* Rh_i in amorphous Hf$_{2}$Si$_{2}$O$_{5}$N$_{2}$, defect charge 0, energetically preferred site of each cell, arithmetic mean over cells: r²SCAN (remark: a learned potential made the glass) Bader effective charge of Rh, positive for electron loss 0.03 e, net spin moment 1 Bohr magnetons
* amorphous mixed oxide of indium, gallium and zinc in the atomic proportions 1:1:4, Ga atom (bonded to 5 O; 3.89 Å from the defect) at an O vacancy with one H 4.2 Å away (charge -1; as H on metal; the missing O was bonded to 1 In and 3 Zn; the metals nearest to the vacant site are Ga at 1.5 Å, In at 1.8 Å, Zn at 2.5 Å, Zn at 2.6 Å and Zn at 3.3 Å): r²SCAN (remark: such values missed their lab check; a learned potential made the glass; metals trap two of the electrons, and in HSE06 such forms are almost never as stable as charge +1) nuclear quadrupole coupling constant C_Q of ⁷¹Ga -15.6 MHz, electric field gradient asymmetry parameter 0.24
* H_i in a-In-Si-O (In:Si = 5:1), site average, E$_{F}$ at the conduction-band edge, referenced to ½H$_{2}$: DD-PBE0 (remark: a learned potential made the glass; not checked against measurements) formation energy in charge state +1 -0.62 eV, defect formation energy ΔE$_{f}$(q = -1) with q = -1 limited to hydride geometries 0.79 eV
* gaseous SiMe2(iBu), name: isobutyldimethylsilicon: G0W0@ωB97X-D3(BJ)//ωB97X-D3(BJ) (remark: not checked against measurements) IE of occupied level 19, numbered from the top with degenerate levels merged 22.7 eV, IE of occupied level 20, numbered from the top with degenerate levels merged 25.3 eV